crystal; functional; remark; bond dissociation energy (BDE) at 0 K [eV]
TaBr2 → TaBr + Br (gas phase); r2SCAN-D4//ωB97X-D3(BJ); "not checked against measurements; includes a large, rough spin-orbit shift; a ground state's spin is unsure"; 4.82